compound, symmetry, theory, E_f [eV/atom]
La2AgAs, Cmcm, r2SCAN+rVV10, -0.92
SrPuO2(SeO3)2, P-1, DFT (r2SCAN), -1.99
TaB3, C2/m, DFT (r2SCAN), -0.47
Y5Sn3S, P6_3/mcm, DFT (r2SCAN), -1.27
SrPt2P2, P4/nmm, DFT (r2SCAN), -0.91
Rb2NaFeF6, Fm-3m, r2SCAN+U, -2.98
Na2LiPdF6, P2_1/c, DFT (r2SCAN), -2.45
Rb2Pt3CmS6, Fmmm, r2SCAN+rVV10, -1.13
C26H34N2O4, P1, r2SCAN+rVV10, -0.14
RaCuP2O7, P-1, DFT (r2SCAN), -2.42
InSI, Pmmn, r2SCAN+rVV10, -0.69
CaCu2ZnAl, Imm2, DFT (r2SCAN), -0.19